1. reaction Al(CH3)* → Al* + CH3* on Al-terminated D023-ZrAl3(110): rev-vdW-DF2 (remark: this method missed its lab check) activation barrier from the adsorbed reactant 0.81 eV